Computed values

gas-phase reaction B(OEt)3 + H2O → B(OH)(OEt)2 + EtOH
functional: transition-state theory on ωB97M-V//PBE0-D3(BJ)
remark: not checked against measurements; the barrier from the reactants' complex may be much higher
log10 of the pseudo-first-order rate constant in s⁻¹ at 100 Pa of co-reactant and 200 °C: -8.0
log10 of the pseudo-first-order rate constant in s⁻¹ at 100 Pa of co-reactant and 300 °C: -6.2
log10 of the pseudo-first-order rate constant in s⁻¹ at 100 Pa of co-reactant and 400 °C: -4.9

Fe (space group Im-3m), cleavage through a sheet of Cu on Fe sites in the (110) plane, 4.55 Cu per nm² or 1 per 4 primitive cells of the plane, neutral cell, cut between atomic planes 1.97 Å apart
functional: r2SCAN on rescaled PBEsol geometries
remark: not checked against measurements
energy per unit cross-sectional area to cleave into two relaxed surfaces: 4.66 J/m²